* ThCuTlSe3 (space group Cmcm, no. 63): HSE06 calculated least direct gap 2.62 eV, density 7.26 g/cm³, energy above competing phases -48 meV/atom
* α-GaAsO4 (space group P3121): PBE calculated least direct gap 3.25 eV
* K2TiP2 (space group P-4m2): r²SCAN calculated least direct gap 1.03 eV
* thallous carbonate (Tl2CO3) (space group C2/m, no. 12): HSE06 calculated least direct gap 4.21 eV
* Bi3LaO2S4 (space group Pmma, no. 51): PBE calculated least direct gap 0.83 eV
* LiNbWO6 (space group P-421m): HSE06 calculated least direct gap 4.01 eV, density 6.21 g/cm³, energy above competing phases 23 meV/atom
* Sn(SeO3)2 (space group P21/c): HSE06 calculated least direct gap 5.25 eV
* AuAgS (space group P4_122, no. 91): HSE06 calculated least direct gap 2.76 eV